| Formula | Case | Functional | Remark | Result |
|---|---|---|---|---|
| In-Zn-O in the amorphous phase (In:Zn at. ratio 1:1) | In atom (bonded to 6 O at 2.11 to 2.30 Å), melt-quench model no. 6, without defects | LAK on r2SCAN geometries | such values missed their lab check, which had only other elements; a learned potential made the glass | quadrupole coupling C_Q of ¹¹⁵In 197 MHz |
| monoclinic Ga2O3 | Al–Li defect pair (Al_Ga–Li_Ga), charge -1, spin 1/2, on the Ga site with 4 O at a mean 1.84 Å and the Ga site with 6 O at a mean 2.00 Å, about C1 symmetry, nucleus: O with 2 Ga at 2.01 Å and 1 Li at 2.05 Å, with the most spin | r2SCAN on HSE06 geometries | in a test radical the isotropic part was over 25% off the all-electron value | isotropic ¹⁷O hyperfine coupling a -95.9 MHz; axial ¹⁷O hyperfine coupling b (A∥ = a + 2b) -122 MHz |
| Ga-Zn-O in the amorphous phase (Ga:Zn at. ratio 2:1) | O atom (bonded to 2 Ga and 1 Zn; 3.64 Å from the defect) at an O vacancy (charge +2; the missing O was bonded to 2 Ga and 1 Zn; nearest metals Ga at 2.3 Å, Zn at 2.3 Å, Ga at 2.4 Å, Ga at 3.1 Å and Ga at 3.4 Å) | r²SCAN | not checked against measurements; a learned potential made the glass; without the cell's charged background, about 0.2 eV higher per unit of positive charge; with the core hole its sign may differ | initial-state O 1s binding-energy shift (relative to its element's mean in the defect-free film) 0.11 eV; initial-state O 1s binding-energy shift (relative to the same atom without the defect) 0.39 eV |
| single Al adatom at an Zn-substituted B-type step of Al(111), with every second edge atom replaced by Zn | - | r2SCAN+rVV10 | this method missed its lab check on barriers; the adatom is metastable, as it's lower once it enters or rearranges the surface; the added element's arrangement is assumed | hopping barrier on the upper terrace 0.116 eV; hopping barrier along the step's foot 0.403 eV; barrier for descending the step by a hop, from its upper edge 0.048 eV; Ehrlich-Schwoebel barrier by a hop (descent saddle less terrace saddle) 0.067 eV; barrier for descending the step by exchange, from its upper edge 0.000 eV; Ehrlich-Schwoebel barrier by exchange (descent saddle less terrace saddle) 0.019 eV |
| transition state of the gas-phase ligand metathesis of BBr(CH3)2 with Al(CH3)3 yielding B(CH3)3 and Al(CH3)2Br | singlet pathway | ωB97X-D3(BJ) | - | B-Br distance (breaking bond) 2.03 Å; B-Br Mayer bond order (breaking bond) 0.94; Al-C distance (breaking bond) 2.00 Å; Al-C Mayer bond order (breaking bond) 0.91; B-C distance (forming bond) 2.52 Å; B-C Mayer bond order (forming bond) 0.19 |
| diffusion of the interstitial F along the Σ11 (113)[1-10] symmetric tilt grain boundary in L12 Al3Sc | - | RPBE | not checked against measurements | migration barrier (along [1-10]) 0.81 eV; migration barrier (along [33-2]) 1.19 eV; migration barrier in the easiest direction minus the bulk's 0.32 eV; migration barrier in the easiest direction minus the bulk's, plus the segregation energy -0.85 eV |
| amorphous Al2O3 with 7.2 F per nm² | C atom (bonded to H, 2 C and Mg; C-C 1.42 Å, C-Mg 2.36 Å; one of 5 alike) of intact adsorbed MgCp2, coverage 0.90 per nm² | PBEsol ΔSCF on r2SCAN+rVV10 geometries | not checked against measurements; one small patch, and a learned potential made the glass; the surface is metastable, as it has a lower form; partly dissociated, with a bond stretched by over 18%; a bond of the surface opens | core-level C 1s binding-energy shift (relative to C bonded to H, 2 C and Mg in gaseous MgCp2) 0.16 eV |
| Ir in place of one Si atom in the top plane of the Si/Ti-terminated Ti5Si3(0001) surface | - | rev-vdW-DF2 | this method missed its lab check on pure metals | substitution energy (Ir taken from solid Ir, Si returned to solid Si) 0.52 eV |
| bilayer of H-MoSeTe (Se-Mo-Te from the bottom) on H-MoSeTe (Te-Mo-Se from the bottom) in AbA BaB stacking | registry given bottom first, anions in caps | LDA | not checked against measurements | interlayer spacing between the facing atomic planes 3.012 Å; interlayer shear mode of rigid layers 17.3 cm-1; interlayer breathing mode of rigid layers 31.1 cm-1 |
| gas-phase ligand exchange via proton transfer MoI4 + CH3CH(CH3)OH → Mo(CH3CH(CH3)O)I3 + HI | - | r2SCAN-D4//ωB97X-D3(BJ) | the same calculation in ωB97M-V missed its lab check on activation energies | activation enthalpy at 298 K (from separated reactants, triplet path) 16.2 kJ/mol |
| α-cristobalite SiO2(101) slab with 4.9 single Si–OH groups per square nanometer of surface | reaction Si-O-H* + LaCp3 → Si-O-La(C5H5)2* + CpH (next cycle's ligand exchange; following O-H* + SiCl4 → O-SiCl3* + HCl and then O-SiCl3* + H2O → O-SiCl2(OH)* + HCl and then O-SiCl2(OH)* + H2O → O-SiCl(OH)2* + HCl and then O-SiCl(OH)2* + H2O → O-Si(OH)3* + HCl; the grafted Si is bonded to one O of the surface), A_cell = 1.63 nm² | transition-state theory on HSE06-D3(BJ)//r2SCAN+rVV10 with a ωB97M-V cluster correction | r2SCAN+rVV10 missed its lab check on barriers; the products lie above the transition state | log10 of the rate constant of crossing the barrier in s⁻¹ (from the adsorbed state, 100 °C) 3.2; log10 of the rate constant of crossing the barrier in s⁻¹ (from the adsorbed state, 200 °C) 5.3; log10 of the rate constant of crossing the barrier in s⁻¹ (from the adsorbed state, 300 °C) 6.7; log10 of the rate constant of crossing the barrier in s⁻¹ (from the adsorbed state, 400 °C) 7.7 |
| pristine (111) facet of Rh | ordered monolayer of the carboxylic acid C3H6O2 (R-COOH → RCOO* + ½ H2, R = ethyl), packing density 4.02 molecules/nm², 1 per supercell | rev-vdW-DF2 | - | mean number of bonds to the surface 2 per molecule; mean bond length from the molecule's O to the surface's Rh 2.08 Å |
| bilayer of WSiGeN4 (N-Si-N-W-N-Ge-N from the bottom) midway between AbBcBbA BaAcAaB and AbBcBbA CbBaBbC stacking | registry given bottom first, anions in caps | LDA | not checked against measurements | energy relative to AbBcBbA BaAcAaB stacking 36.91 meV per unit cell; interlayer spacing between the facing atomic planes 3.045 Å; electrostatic potential step (vacuum above minus below) -991.3 mV |
| the gas-phase dissociative electron attachment e⁻ + CrO2(OH)(OiPr) → CrO(OH)(OiPr) + O⁻ | - | r2SCAN-D4//ωB97X-D3(BJ) | not checked against measurements; the double hybrid and the other functionals disagree | thermochemical threshold energy at 0 K 3.75 eV |
| the gas-phase protolysis SnClF3 + HF → SnF4 + HCl | - | ωB97X-D3(BJ) | - | reaction entropy at 298 K and 1 bar -8.2 J/(mol K); zero-point contribution to the reaction enthalpy -4.5 kJ/mol |
| H2O* → OH* + H* on Mo(321) precovered with 1.2 C6H6/nm² | slab cell with a surface area of 1.67 nm² | r2SCAN+rVV10//rev-vdW-DF2 | the same calculation in rev-vdW-DF2 missed its lab check on clean surfaces' barriers | activation barrier from the adsorbed reactant 0.42 eV; reverse activation barrier from the separately adsorbed products 2.29 eV |